UBiO4 in C2/c, no. 15 by r²SCAN → calculated Eg (direct) 0.96 eV